Computed values

HSE06 + SOC gives an In0.1875Ga0.8125P0.6875Sb0.3125/Al0.1875Ga0.8125P0.4375Sb0.5625 heterostructure, coherently strained to (001)-oriented InP a conduction band offset Ec(Al0.1875Ga0.8125P0.4375Sb0.5625) − Ec(In0.1875Ga0.8125P0.6875Sb0.3125) of 0.231 eV, a valence band offset Ev(In0.1875Ga0.8125P0.6875Sb0.3125) − Ev(Al0.1875Ga0.8125P0.4375Sb0.5625) of -0.0204 eV and a calculated Eg(In0.1875Ga0.8125P0.6875Sb0.3125) of 0.967 eV.
HSE06 + SOC gives a Si/Ge0.46875Si0.53125 heterostructure, coherently strained to (001)-oriented Si a conduction band offset Ec(Si0.53125Ge0.46875) − Ec(Si) of 0.165 eV, a valence band offset Ev(Si) − Ev(Si0.53125Ge0.46875) of -0.493 eV, a calculated Eg(Si) of 1.12 eV and a calculated Eg(Si0.53125Ge0.46875) of 0.795 eV.
HSE06 + SOC gives GaSb/InP on InAs0.125P0.875(001) a conduction band offset Ec(InP) − Ec(GaSb) of -0.547 eV, a valence band offset Ev(GaSb) − Ev(InP) of 1.22 eV, a calculated Eg(GaSb) of 0.668 eV and a calculated Eg(InP) of 1.34 eV.
HSE06 + SOC gives Zn0.5Cd0.5Se/Hg0.5Zn0.5Se on InP(001) a conduction band offset Ec(Hg0.5Zn0.5Se) − Ec(Zn0.5Cd0.5Se) of -0.621 eV, a valence band offset Ev(Zn0.5Cd0.5Se) − Ev(Hg0.5Zn0.5Se) of -0.285 eV, a calculated Eg(Zn0.5Cd0.5Se) of 1.75 eV and a calculated Eg(Hg0.5Zn0.5Se) of 0.845 eV.
HSE06 + SOC predicts that Si/Si0.09375Ge0.90625 on Si0.6875Ge0.3125(001) has a conduction band offset Ec(Si0.09375Ge0.90625) − Ec(Si) of 0.540 eV, a valence band offset Ev(Si) − Ev(Si0.09375Ge0.90625) of -0.792 eV, a calculated Eg(Si) of 0.918 eV and a calculated Eg(Si0.09375Ge0.90625) of 0.665 eV.
HSE06 + SOC predicts that a Mg0.5Cd0.5S/Zn0.1875Mg0.8125S0.8125Te0.1875 heterostructure, coherently strained to (001)-oriented GaAs has a conduction band offset Ec(Zn0.1875Mg0.8125S0.8125Te0.1875) − Ec(Cd0.5Mg0.5S) of 0.640 eV, a valence band offset Ev(Cd0.5Mg0.5S) − Ev(Zn0.1875Mg0.8125S0.8125Te0.1875) of -0.622 eV, a calculated Eg(Cd0.5Mg0.5S) of 3.13 eV and a calculated Eg(Zn0.1875Mg0.8125S0.8125Te0.1875) of 3.14 eV.
HSE06 + SOC gives a Ga0.6875Al0.3125As/Ga0.875Al0.125As heterostructure, coherently strained to (001)-oriented AlAs0.75P0.25 a conduction band offset Ec(Al0.125Ga0.875As) − Ec(Al0.3125Ga0.6875As) of -0.171 eV, a valence band offset Ev(Al0.3125Ga0.6875As) − Ev(Al0.125Ga0.875As) of -0.108 eV, a calculated Eg(Al0.3125Ga0.6875As) of 1.75 eV and a calculated Eg(Al0.125Ga0.875As) of 1.47 eV.
HSE06 + SOC gives an In0.375Al0.0625Ga0.5625As/In0.25Ga0.75As0.5Sb0.5 heterostructure, coherently strained to (001)-oriented InP a conduction band offset Ec(In0.25Ga0.75As0.5Sb0.5) − Ec(In0.375Al0.0625Ga0.5625As) of 0.255 eV, a valence band offset Ev(In0.375Al0.0625Ga0.5625As) − Ev(In0.25Ga0.75As0.5Sb0.5) of -0.446 eV, a calculated Eg(In0.375Al0.0625Ga0.5625As) of 0.719 eV and a calculated Eg(In0.25Ga0.75As0.5Sb0.5) of 0.527 eV.
HSE06 + SOC predicts that In0.5625Ga0.4375P/AlAs on GaAs(110) has a conduction band offset Ec(AlAs) − Ec(In0.5625Ga0.4375P) of -0.00334 eV, a valence band offset Ev(In0.5625Ga0.4375P) − Ev(AlAs) of 0.122 eV, a calculated Eg(In0.5625Ga0.4375P) of 1.85 eV and a calculated Eg(AlAs) of 1.97 eV.
HSE06 + SOC gives a Ge0.03125Si0.96875/Ge0.75Si0.25 heterostructure, coherently strained to (001)-oriented Si0.75Ge0.25 a conduction band offset Ec(Si0.25Ge0.75) − Ec(Si0.96875Ge0.03125) of 0.405 eV, a valence band offset Ev(Si0.96875Ge0.03125) − Ev(Si0.25Ge0.75) of -0.648 eV, a calculated Eg(Si0.96875Ge0.03125) of 0.970 eV and a calculated Eg(Si0.25Ge0.75) of 0.728 eV.
a dielectric-dependent hybrid + SOC predicts that a K0.5Ag0.5Ta0.5Nb0.5O3/SrTiO3 heterostructure, coherently strained to (001)-oriented K0.5Ag0.5Ta0.5Nb0.5O3 (remark: this method failed a lab check: barrier for electrons) has a conduction band offset Ec(SrTiO3) − Ec(K0.5Ag0.5Ta0.5Nb0.5O3) of 0.272 eV.
HSE06 + SOC gives a Ga0.875In0.125As/Al0.8125Ga0.1875As0.5P0.5 heterostructure, coherently strained to (001)-oriented GaAs a conduction band offset Ec(Al0.8125Ga0.1875As0.5P0.5) − Ec(In0.125Ga0.875As) of 0.127 eV, a valence band offset Ev(In0.125Ga0.875As) − Ev(Al0.8125Ga0.1875As0.5P0.5) of 0.691 eV, a calculated Eg(In0.125Ga0.875As) of 1.09 eV and a calculated Eg(Al0.8125Ga0.1875As0.5P0.5) of 1.91 eV.
a dielectric-dependent hybrid + SOC predicts that BaTiO3/Ba0.5Sr0.5TiO3 on Ba0.5Sr0.5TiO3(001) (remark: this method failed a lab check: barrier for electrons) has a conduction band offset Ec(Ba0.5Sr0.5TiO3) − Ec(BaTiO3) of 0.0825 eV.
HSE06 + SOC predicts that a CdTe0.375Se0.625/CdSe heterostructure, coherently strained to (001)-oriented ZnTe has a conduction band offset Ec(CdSe) − Ec(CdSe0.625Te0.375) of -0.179 eV, a valence band offset Ev(CdSe0.625Te0.375) − Ev(CdSe) of 0.493 eV, a calculated Eg(CdSe0.625Te0.375) of 1.07 eV and a calculated Eg(CdSe) of 1.38 eV.
HSE06 + SOC gives Si0.03125Ge0.96875/Si0.15625Ge0.84375 on Si0.03125Ge0.96875(001) a conduction band offset Ec(Si0.15625Ge0.84375) − Ec(Si0.03125Ge0.96875) of 0.0299 eV, a valence band offset Ev(Si0.03125Ge0.96875) − Ev(Si0.15625Ge0.84375) of 0.0800 eV, a calculated Eg(Si0.03125Ge0.96875) of 0.746 eV and a calculated Eg(Si0.15625Ge0.84375) of 0.856 eV.
HSE06 + SOC predicts that an In0.1875Al0.0625Ga0.75As/Ga0.625Al0.375As heterostructure, coherently strained to (001)-oriented GaAs has a conduction band offset Ec(Al0.375Ga0.625As) − Ec(In0.1875Al0.0625Ga0.75As) of 0.434 eV, a valence band offset Ev(In0.1875Al0.0625Ga0.75As) − Ev(Al0.375Ga0.625As) of 0.257 eV, a calculated Eg(In0.1875Al0.0625Ga0.75As) of 1.12 eV and a calculated Eg(Al0.375Ga0.625As) of 1.81 eV.
HSE06 + SOC gives a Ge0.46875Si0.53125/Si0.46875Ge0.40625Sn0.125 heterostructure, coherently strained to (001)-oriented Ge a conduction band offset Ec(Si0.46875Ge0.40625Sn0.125) − Ec(Si0.53125Ge0.46875) of 0.242 eV, a valence band offset Ev(Si0.53125Ge0.46875) − Ev(Si0.46875Ge0.40625Sn0.125) of -0.0978 eV, a calculated Eg(Si0.53125Ge0.46875) of 0.646 eV and a calculated Eg(Si0.46875Ge0.40625Sn0.125) of 0.790 eV.
HSE06 + SOC predicts that an InP0.8125As0.1875/Ga0.0625In0.9375P heterostructure, coherently strained to (110)-oriented Ga0.0625In0.9375P has a conduction band offset Ec(In0.9375Ga0.0625P) − Ec(InAs0.1875P0.8125) of 0.0486 eV, a valence band offset Ev(InAs0.1875P0.8125) − Ev(In0.9375Ga0.0625P) of 0.170 eV, a calculated Eg(InAs0.1875P0.8125) of 1.19 eV and a calculated Eg(In0.9375Ga0.0625P) of 1.41 eV.
HSE06 + SOC predicts that an AlAs/Ga0.875Al0.125As heterostructure, coherently strained to (001)-oriented GaAs has a conduction band offset Ec(Al0.125Ga0.875As) − Ec(AlAs) of -0.0178 eV, a valence band offset Ev(AlAs) − Ev(Al0.125Ga0.875As) of -0.515 eV, a calculated Eg(AlAs) of 1.97 eV and a calculated Eg(Al0.125Ga0.875As) of 1.44 eV.
HSE06 + SOC predicts that a Si0.53125Ge0.34375Sn0.125/Ge0.96875Si0.03125 heterostructure, coherently strained to (110)-oriented Si has a conduction band offset Ec(Si0.03125Ge0.96875) − Ec(Si0.53125Ge0.34375Sn0.125) of 0.297 eV and a calculated Eg(Si0.53125Ge0.34375Sn0.125) of 0.129 eV.
HSE06 + SOC gives Al0.25Ga0.75As0.875Sb0.125/Al0.1875Ga0.8125As on GaAs(001) a conduction band offset Ec(Al0.1875Ga0.8125As) − Ec(Al0.25Ga0.75As0.875Sb0.125) of -0.0855 eV, a valence band offset Ev(Al0.25Ga0.75As0.875Sb0.125) − Ev(Al0.1875Ga0.8125As) of 0.195 eV, a calculated Eg(Al0.25Ga0.75As0.875Sb0.125) of 1.42 eV and a calculated Eg(Al0.1875Ga0.8125As) of 1.53 eV.
a dielectric-dependent hybrid + SOC gives a CaTi0.5Sn0.5O3/Ca0.5Pb0.5Sn0.5Ti0.5O3 heterostructure, coherently strained to (001)-oriented SrTiO3 (remark: this method failed a lab check: barrier for electrons) a conduction band offset Ec(Ca0.5Pb0.5Sn0.5Ti0.5O3) − Ec(CaSn0.5Ti0.5O3) of -0.276 eV.
a dielectric-dependent hybrid + SOC predicts that β-AlGaO3/β-Ga2O3 on β-Ga2O3(−201) has a conduction band offset Ec(β-Ga2O3) − Ec(β-AlGaO3) of -0.850 eV, a calculated Eg(β-AlGaO3) of 6.05 eV and a calculated Eg(β-Ga2O3) of 5.05 eV.
HSE06 + SOC predicts that GaSb/Hg0.375Cd0.5Mg0.125Se on GaSb(110) (remark: this method failed a lab check: barrier for electrons) has a conduction band offset Ec(Hg0.375Cd0.5Mg0.125Se) − Ec(GaSb) of -0.895 eV.